[DFT (r2SCAN)] LiBa2Ge3 (space group Fddd): formation energy from the elements = -0.67 eV/atom
[DFT (r2SCAN)] Zr2Ni5Rh (space group Pbam): formation energy from the elements = -0.49 eV/atom
[DFT (r2SCAN)] tetragonal Al4In3AgSr2 (space group P-4m2): formation energy from the elements = -0.31 eV/atom
[DFT (r2SCAN)] monoclinic Pu2HCl3 (space group C2/m): formation energy from the elements = -1.84 eV/atom
[DFT (r2SCAN)] tetragonal Ir2V2Y (space group I4/mmm): formation energy from the elements = -0.66 eV/atom
[r²SCAN+rVV10] monoclinic InNaGeS3 (space group P2_1/m): formation energy from the elements = -0.81 eV/atom
[DFT (r2SCAN)] Y3Ga5 (space group Pnma): formation energy from the elements = -0.74 eV/atom
[DFT (r2SCAN)] rhombohedral Zr2Na4Ge3O12 (space group R-3c): formation energy from the elements = -2.44 eV/atom
[DFT (r2SCAN)] monoclinic Al4Ga3W2 (space group C2/m): formation energy from the elements = -0.06 eV/atom
[DFT (r2SCAN)] monoclinic Zn3Ni2Y4 (space group P2/m): formation energy from the elements = -0.38 eV/atom
[DFT (r2SCAN)] La2Ni4GaAl (space group P-3m1): formation energy from the elements = -0.50 eV/atom
[r²SCAN+rVV10] monoclinic ScNa2RbCl6 (space group C2): formation energy from the elements = -2.33 eV/atom